Calculated properties

Crystal & Space group & Functional & Static dielectric constant ε0 \\
\hline
ordered Ba0.25Sr0.75O2 & Immm & DFT-PBEsol & 17.0 \\
BaPbAl4O8 & Pm & DFT-PBEsol & 12.7 \\
MgZn5Ge3O12 & P1 & DFT-r2SCAN & 7.5 \\